Computed values

Stillinger-Weber (force field) predicts that Cd₃HgSTe₃ [P3m1, trigonal] has a lowest optical phonon frequency at Γ (imaginary shown as negative) of 33.90 cm⁻¹.

DFT (PBE) gives LiGaSTe [P3m1] a V/N of 21.0 Å³ per atom.